r2SCAN+rVV10 gives Cd2AsI (space group P3m1) a calculated Kane energy at the minimum direct band gap of 2.70 eV.
r²SCAN predicts that Y3Zr9Pt9Au3Sb16 (space group R3m) has a calculated Kane energy at the minimum direct band gap of 0.05 eV.
In the lab, CuO (C2/c) shows a size of the birefringence of 0.54 (tenorite, single crystal) and a refractive index of 2.63 (tenorite, at 589 nm). r2SCAN+U gives monoclinic CuO (space group C2/c) a calculated Kane energy at the minimum direct band gap of 0.00 eV, a calculated optical absorption edge minus bandgap of 0.71 eV, a birefringence at a wavelength of 589 nm of 1.468 and a refractive index at 589 nm of 3.11.
r²SCAN gives CuHgSeI (space group Pmma) a calculated Kane energy at the minimum direct band gap of 0.67 eV.
r²SCAN predicts that 2H β-GaSe has a calculated Kane energy at the minimum direct band gap of 2.98 eV.
r2SCAN+U gives Sr2CuO3 (space group Immm) a calculated Kane energy at the minimum direct band gap of 1.20 eV, a calculated optical absorption edge minus bandgap of 0.10 eV, a birefringence at a wavelength of 589 nm of 0.624 and a refractive index at 589 nm of 1.63.
r²SCAN predicts that CuSbTeS (space group P3m1) has a calculated Kane energy at the minimum direct band gap of 1.48 eV.
r²SCAN gives Rb4Re2O9 (space group P1) (gap: G0W0, wavelength: 470, thickness: 500) a calculated Kane energy at the minimum direct band gap of 0.01 eV.
r2SCAN+rVV10 gives HgInGaTe4 (space group P212121) a calculated Kane energy at the minimum direct band gap of 4.45 eV and a calculated optical absorption edge minus bandgap of 0.21 eV.
r²SCAN gives La3InSiTe7 (space group P63) a calculated Kane energy at the minimum direct band gap of 0.00 eV.
r²SCAN predicts that RbAu (space group Fm-3m) has a calculated Kane energy at the minimum direct band gap of 3.88 eV.
r²SCAN predicts that Mn3NbO8 (space group P1) (gap: HSE06, wavelength: 163, thickness: 500) has a calculated Kane energy at the minimum direct band gap of 0.08 eV.
r²SCAN gives Mg2AsI6Br (space group C2/m) a calculated Kane energy at the minimum direct band gap of 1.44 eV.
r2SCAN+U predicts that Lu2CuO4 (space group I4/mmm) has a calculated Kane energy at the minimum direct band gap of 0.02 eV, a calculated optical absorption edge minus bandgap of 0.89 eV, a birefringence at a wavelength of 589 nm of 1.267 and a refractive index at 589 nm of 2.95.
r²SCAN gives Y2Zr3Pt6Sb6 (space group Cm) a calculated Kane energy at the minimum direct band gap of 1.61 eV.
r²SCAN gives Hg2MoO4 (space group P2/c) a calculated Kane energy at the minimum direct band gap of 1.41 eV.
r²SCAN predicts that BaGeO2 (space group Cmcm) (gap: HSE06, wavelength: 589, thickness: 500) has a calculated Kane energy at the minimum direct band gap of 3.73 eV.
r²SCAN predicts that LaCdScO4 (space group Pnma) has a calculated Kane energy at the minimum direct band gap of 0.13 eV.
r²SCAN predicts that Ti2SnO6 (space group C2/c) (gap: HSE06, wavelength: 2000, thickness: 500) has a calculated Kane energy at the minimum direct band gap of 0.03 eV.
r2SCAN+rVV10 gives Cs3Nb3MoTe8 (space group P63/mmc) a calculated Kane energy at the minimum direct band gap of 0.00 eV.
r²SCAN gives GaO (space group P63/mmc) a calculated Kane energy at the minimum direct band gap of 2.50 eV.
r2SCAN+rVV10 gives orthorhombic InS (space group Pnnm) a calculated Kane energy at the minimum direct band gap of 4.11 eV.
r2SCAN+U+rVV10 gives orthorhombic CuGeO3 (space group Pmma) a calculated Kane energy at the minimum direct band gap of 0.00 eV and a calculated optical absorption edge minus bandgap of 0.38 eV.
r2SCAN+U gives LiPdCrO4 (space group P4122) (gap: HSE06, wavelength: 589, thickness: 200) a calculated Kane energy at the minimum direct band gap of 0.02 eV.